First-principles data

According to r²SCAN, Ta₅Mo (Cmmm) (8 GPa) has a longest Mo–neighbour distance in the first coordination sphere of 2.807 Å and a (V − V0)/V0 of -3.502 %.
At the r²SCAN level, W₂Mo (Cmcm) (under biaxial strain of +1.6% in the (001) plane) shows a longest Mo–neighbour distance in the first coordination sphere of 2.786 Å and a relative change in the (001) interplanar spacing of -1.350 %.